formula & symmetry & system & functional & remark & result \\
\hline
GaAlNP & R3m & 5 GPa & PBE0 & - & calculated energy band gap 0.9 eV \\
Mn3Co6Al2Sb & P-3m1 & - & PET-OMat-S (machine-learned potential) & without LO-TO splitting & highest phonon wavenumber at q = 0 (without LO–TO splitting) 340 cm⁻¹ \\
In2CS & R3m & - & vdW-DF2 & without LO-TO splitting & highest phonon wavenumber at q = 0 (without LO–TO splitting) 442 cm⁻¹ \\
H2SnMoO6 & R-3 & - & DFT (PBE) & - & electron effective mass m* 0.98 m0 \\